First-principles data

formula, space group, system, functional, remark, result, expt.
trigonal As4 B3 Ga3 P2, #156, -, PBEsol+D3(BJ), doubtful: the gap is so narrow that the bands may be crossed or inverted, calculated smallest direct gap 0.146 eV, -
monoclinic O5 Sn1 W1, #5, uniaxial strain ∥ [010]: +1%, M06-2X, -, calculated smallest direct gap 7.189 eV, -
tetragonal Al4 As2 N1 P1, #115, -, HSE06, -, calculated smallest direct gap 1.451 eV, -
rhombohedral Pb1 Te2 Zn1, #160, -, HSE06+D3, -, calculated smallest direct gap 1.252 eV, -
Br3 In2 P3 Si2, -, "2D sheet, using the Al2Si2P3Br3 cell parameters", GW (G0W0@r2SCAN), -, calculated smallest direct gap 2.936 eV, -
Zr2NiS4, Cm, -, HSE06, -, calculated smallest direct gap 0.791 eV, -
Gd2S3-type Y2O3, -, uniaxial strain ∥ [010]: -1%, HSE06, -, "calculated smallest direct gap 4.323 eV; energy relative to the unstrained cell 1.344 meV/atom; uniaxial stress, positive in tension -3.173 GPa", unstrained Y2O3 (Ia-3): band gap = 5.7 eV
monoclinic Cl4 H2 Pb2, #14, -, HSE06, -, calculated smallest direct gap 2.020 eV; hole mass (harmonic mean over directions) 1.249 m_e, -
paraelectric thiourea (CH4N2S), -, -, HSE06+D3, -, calculated smallest direct gap 4.669 eV, -
monoclinic Al2 Nb1 O8 Ta1, #8, -, HSE06@PBE, -, calculated smallest direct gap 5.946 eV, -
triclinic C10H2F4O2Te, #2, -, r2SCANh, -, calculated smallest direct gap 3.568 eV, -
monoclinic S1 Se2, #4, -, DD-r2SCANH, -, calculated smallest direct gap 2.319 eV, -